Ca3Pd4Si4 in No. 71; r2SCAN; real permittivity ε′ at 633 nm: -7.5; imaginary permittivity ε″ at 633 nm: 9.9
GaTiSbO6 in No. 102; r2SCAN; main component Vzz of the EFG tensor at Ga: -1.56 ×10²¹ V/m²; asymmetry parameter of the electric field gradient at Ga: 0.93; Ga quadrupolar coupling magnitude: 6.44 MHz; frequency of the uppermost Ga NQR line: 3.65 MHz; main component Vzz of the EFG tensor at Ti: 2.40 ×10²¹ V/m²; asymmetry parameter of the electric field gradient at Ti: 0.67
GaNb2Te4 in No. 14; r2SCAN+rVV10; DOS(EF): 0.41 per eV per atom
Hf(O2)(SO4) in Pnma; HSE06; calculated smallest direct band-gap energy Eg,dir: 4.94 eV; calculated Eg (with SOC): 4.94 eV; calculated lowest direct energy gap with spin–orbit effects: 4.94 eV